r²SCAN molecular dynamics predicts that one impact of a neutral 4 eV Xe atom on clean Pt(111) (incident at 45° from the normal, on a line that passes 1.09 Å from Pt at the top and 1.00 Å from Pt at the top, slab at 0 K) (remark: not checked against measurements; one trajectory, not a mean) has a kinetic energy of the scattered Xe of 2.29 eV, an E_out/Ein for reflected Xe of 57.2 %, a final polar angle of the scattered Xe atom relative to the surface normal of 52 deg and an angular deflection of the scattered xenon from its initial direction of 84 deg.